Calculated properties

## third transition state in the aqueous cleavage of the Si-Si bond of SiH(OSiH3)(SiH3)-SiH3 (a cluster model of silicon's native oxide) by OH⁻, 3 further explicit waters, etchant at 1 mol/L, associative path; at this point: H transfer
ωB97M-V/SMD//B3LYP-D4 results
net atomic charge of the silicon centre from intrinsic atomic orbitals: 1.18 e
q_IAO(leaving Si): -0.04 e

## β-ditantalum hydride, r2SCAN structure, axes a < b < c
LAK results
specific Sharvin conductance, (001) plane: 0.733 ×10¹⁵ S/m²
specific Sharvin conductance, (100) plane: 0.883 ×10¹⁵ S/m²
specific Sharvin conductance, (010) plane: 0.741 ×10¹⁵ S/m²
specific Sharvin conductance, (110) plane: 0.818 ×10¹⁵ S/m²
specific Sharvin conductance, (101) plane: 0.827 ×10¹⁵ S/m²
specific Sharvin conductance, (011) plane: 0.786 ×10¹⁵ S/m²

## layered hexagonal (held flat) GaN with Sc on 25% of the cation sites, clamped to the wurtzite phase's (0001) plane at +1% biaxial strain, one quasi-random Ga36Sc12N48 cell
r²SCAN+rVV10 results
remark: not checked against measurements
a-axis length: 3.300 Å
c-axis lattice parameter: 4.802 Å

## cyclo[CCCHCHCHCH]/RuAl(100) adsorption system (Al-terminated surface)
rev-vdW-DF2 results
remark: this method missed its lab check
formation energy with CH4(g) and H2(g) as reference states: 6.62 eV

## amorphous Ga2O3, O atom (bonded to 3 Ga at 1.82 to 1.87 Å), defect-free, quenched sample 2
DFT (r2SCAN) results
remark: such values missed their lab check; a learned potential made the glass
¹⁷O C_Q: 5.19 MHz
electric-field-gradient (EFG) asymmetry η: 0.26

## low-density a-InGaZnO4 (ρ = 5.24 g/cm³), O atom (neighbours Zn at 1.96 Å (which has 4 O), Zn at 2.08 Å (4 O), Zn at 2.11 Å (4 O), In at 2.14 Å (5 O)), defect-free, quenched sample 4, 1 eV broadening, energy scale calibrated to ZnO's measured peak
r²SCAN with a full core hole results
remark: such values missed their lab check; a learned potential made the glass
E_onset (O K-edge, σ = 0.25 Mb): 531.70 eV
O K-edge absorption centroid position in the 528–548 eV window: 538.24 eV
photon energy of the 1st of 2 absorption maxima at the oxygen K edge: 534.0 eV
photon energy of O K-edge absorption peak 2 of 2: 544.1 eV

## isolated neutral Ta–Os atom pair, lowest electronic state found, spin-unrestricted
scalar-relativistic LDA results
remark: unlike r2SCAN's
net number of unpaired electrons at 0.6 Å: 3
net number of unpaired electrons at 0.9 Å: 1

## OH-terminated m-HfO2(-111) (terminal OH: 2.3 nm⁻², bridging OH: 2.3 nm⁻²), C atom (bonded to 2 O and C, and to O of the surface) of intact adsorbed CF3COOH, coverage 0.76 per nm²
r²SCAN+rVV10 results
remark: at best metastable, as a reacted form is lower; a bond of the surface opens
shortest C–O bond length: 1.32 Å
maximum C–O bond length: 1.45 Å
bond distance R(C–C): 1.55 Å
carbon–oxygen bond distance to the surface: 1.42 Å
height h above the top non-H atom of the adsorbate-free slab: 0.3 Å

## polar orthorhombic Hf0.5Zr0.5O2 (space group 29) with cation-site Ga at 6.25% and compensating O vacancies on 1.56% of the O sublattice, clamped to the polar phase's (001) plane at -1% biaxial strain, in its own lowest orientation, one quasi-random Hf15Zr15Ga2O63 cell
DFT (LDA) results
remark: not checked against measurements
relative energy with respect to the ferroelectric Pca2_1 film: 0.0 meV per formula unit

## isolated neutral Ta–Au atom pair, lowest electronic state found, head-on collision, by centre-of-mass energy
scalar-relativistic ωB97M-V results
remark: not checked against measurements
internuclear separation at closest approach for E = 1000 eV: 0.770 Å
internuclear separation at closest approach for E = 3000 eV: 0.584 Å

## pristine W(110), reaction Hf(OtBu)4 → Hf(OtBu)3* + OtBu* (Hf(OtBu)4 = tetrakis(tert-butoxo)hafnium) at a full inhibitor layer of pyridine (bound by pyridine → C5H4N* + ½ H2; 4.7 per nm²), 1.48 nm² cell, gas at 10 Pa
transition-state theory on rev-vdW-DF2//r²SCAN+rVV10 results
remark: not checked against measurements; a structure isn't fully relaxed; from a constrained structure, not a true saddle; the final products' energy is unknown; the inhibitors move aside, over an unknown barrier; with estimated vibrations
log10 of the net rate per site in s⁻¹ at 150 °C, for this reaction in the absence of competing ones: -61.8
log10 of the net rate per site in s⁻¹ at 250 °C, for this reaction in the absence of competing ones: -51.4
log10 of the net rate per site in s⁻¹ at 350 °C, for this reaction in the absence of competing ones: -44.3

## α-quartz SiO2 [P3221], Ir on Si's site, charge -3, spin 1, about C1 symmetry, nucleus: O with 1 Si at 1.69 Å and 1 Ir at 1.91 Å, part of the defect, 1.91 Å from the atom with the most spin
hybrid DFT (HSE06) results
remark: the ground state is unsure; the sign means little, as η is near 1
oxygen-17 quadrupole coupling constant (QCC): -6.63 MHz
EFG asymmetry (V_xx − V_yy)/V_zz: 0.96

## SiF2I2* ⟶ SiF2I* + I* at the Si-terminated (011) facet of PtSi (lattice constants b < a < c)
RPBE//rev-vdW-DF2 results
remark: the barrier may be too low, as DFT didn't follow the whole path
E_TS relative to the gas-phase reactant: 0.56 eV

## magnesium oxide, vacancy-H pair (V_Mg–H_i), charge +1, spin 1, about Cs symmetry, nucleus: O with 6 Mg at 2.08 to 2.14 Å, 5.11 Å from the atom with the most spin, mean of 2 alike
hybrid DFT (HSE06) results
remark: HSE06, which gave the structure, may spread the hole too far
isotropic hyperfine interaction with the oxygen-17 nucleus: -1.06 MHz
oxygen-17 anisotropic hyperfine constant b, defined by A∥ = a + 2b: -2.80 MHz
oxygen-17 quadrupole coupling constant (QCC): -0.76 MHz
EFG asymmetry (V_xx − V_yy)/V_zz: 0.51
spin density integrated over the atom's Voronoi cell: 0.031 electrons
s-orbital spin population in the atom's PAW sphere: 0.001 electrons

## a-In-Zn-O (cation ratio In:Zn = 1:3), Zn atom (bonded to 4 O at 1.91 to 2.07 Å), defect-free, quenched sample 1
DFT (r2SCAN) results
remark: such values missed their lab check; a learned potential made the glass
C_Q (e²qQ/h) of ⁶⁷Zn: 16.8 MHz
electric-field-gradient (EFG) asymmetry η: 0.50

## rearranged form of bare β-Si3N4(0001), after replacing 2 N by 3 O at 5.3 places per nm², 1.50 nm² cell
r²SCAN+rVV10 results
remark: a rebuilt layer, which a real surface needn't reach; the slab may be too thin
valence-band maximum (VBM) of the upper half-slab on the absolute vacuum scale: -7.08 eV
lowest empty level of the top half of the slab, measured from vacuum: -3.19 eV